First-principles data

Formula  Symmetry  System  Theory  Remark  Result
tantalum vanadium oxide (Ta2VO6)  P4_2/mnm, No. 136  sulfur on the oxygen site (S(O)) (site 2 of 2), 1 out of 24  hybrid DFT (HSE06)  not the ground state  lattice constant a 4.825 Å; lattice constant c 9.211 Å; mean distance from the doped site to its 3 nearest neighbours 2.317 Å; change in volume per atom 2.845 %
intermetallic FeIr7  I4/mmm, No. 139  cobalt on the iron site (Co(Fe)), 1 out of 4  TM  doubtful: it includes the strain energy of another functional's geometry  substitution energy 0.38 eV
ruthenium aluminum silicide (Ru2AlSi)  P4/mmm, No. 123  iron on the ruthenium site (Fe(Ru)), 1 out of 16  DFT-PBEsol  -  substitution energy 0.57 eV
intermetallic Sc2Ru4GaAl  P4/mmm, No. 123  neutral missing scandium atom (v(Sc)) (site 2 of 2), 32-atom supercell, elemental reference states  DFT-PBEsol  -  formation energy 2.42 eV